Compound; Symmetry; System; Theory; Remark; Formation energy E_f [eV]
rock-salt SnP; Fm-3m; neutral Sn monovacancy (V_Sn), P-rich limit, 32-atom supercell; PET-MAD-S 1.6 (machine-learned potential); -; 1.56
ordered In0.25Al0.75N; P3m1; neutral Al monovacancy (V_Al) (site 5 of 6), 48-atom supercell, referenced to the pure elements; PET-OMat-S (machine-learned potential); -; 8.70
ZnSe; I-4m2; neutral H at an interstitial site (H_i), (001) biaxial strain ε = +1.2%, 32-atom cell, Se-rich limit; r2SCAN+D3(BJ); doubtful: it includes the strain energy of another functional's geometry; 2.34
NiSbS; P213; neutral S vacancy, 24-atom cell, from the pure elements; PBEsol; -; 2.07
NbWS2Se2; P-6m2; neutral antisite S on the Se sublattice (S_Se), 24-atom supercell, referenced to the pure elements; rev-vdW-DF2; -; -0.65
fcc Cu; -; neutral C at an interstitial site (C_i), 27-atom supercell, referenced to the pure elements; r2SCAN; -; 2.76
BC2N; Pmm2; neutral C monovacancy (V_C) (next to 2 B and 2 C), 32-atom supercell, referenced to the pure elements; PBE; -; 5.36
In3Ga4As7; Cm; neutral As monovacancy (V_As) (site 1 of 7), 42-atom supercell, referenced to the pure elements; PBEsol; doubtful: it includes the strain energy of another functional's geometry; 2.24